Calculated properties

r²SCAN run on O vacancy in the vicinity of the a-InGa3Zn2O8/a-HfO2 interface, 1.4 Å into the a-InGa3Zn2O8 from interface 1 (remark: one site in one model; one charge is only metastable; the glass itself may hold the carrier; includes a wider rearrangement of the stack; a lower structure may be missing; the same calculation in HSE06 missed its lab check) finished: transition level above valence band of amorphous InGa3Zn2O8 (+2/0) = 2.34 eV
TASK run on tin substituting for gallium near the interface of amorphous Al2O3 on amorphous InGa3Zn2O8, 0.7 Å into the a-InGa3Zn2O8 from interface 1 (remark: one site in one model; the glass itself may hold the carrier; includes a wider rearrangement of the stack; the same calculation in HSE06 missed its lab check) finished: transition level above valence band of amorphous InGa3Zn2O8 (+1/-1) = 2.23 eV